Q: What does r2SCAN meta-GGA give for a neutral Si-on-Pt antisite in PtPdNi2Si2 (P4mm) (24-atom cell)?
A: The mean outward shift of the defect site's first shell of neighbours is 0.028 Å and the largest shift of a host atom is 0.362 Å.

Task: estimate the r2SCAN meta-GGA result for a neutral vacancy on the platinum sublattice (site 1 of 4) in Pt9Cu2Ga (P4/mmm, no. 123) (48-atom cell).
Answer: mean outward shift of the defect site's first shell of neighbours -0.075 Å and largest shift of a host atom 0.079 Å

Q: What does HSE06 hybrid DFT give for a neutral vacancy on the oxygen sublattice (site 8 of 8) in LuAlNb2O8 (P1, no. 1) (36-atom cell)?
A: The mean outward shift of the defect site's first shell of neighbours is 0.017 Å and the largest shift of a host atom is 0.685 Å.

Task: estimate the r2SCAN meta-GGA result for a neutral vacancy on the bismuth sublattice (site 2 of 3) in Cu2Bi5O12 (C2/m, no. 12) (38-atom cell).
Answer: mean outward shift of the defect site's first shell of neighbours 0.220 Å and largest shift of a host atom 0.784 Å